Calculated properties

initially bare β-Si3N4(10-10) after 2.3 substitutions per nm², each of 3 O for 2 N, reaction 2 N(surface) + 3/2 O2(g) → 3 O(surface) + N2(g), 1.32 nm² cell
functional: RPBE//r²SCAN+rVV10
remark: not checked against measurements; a rebuilt layer, which a real surface needn't reach
ΔEr averaged over coverage from 0 to this value: -12.03 eV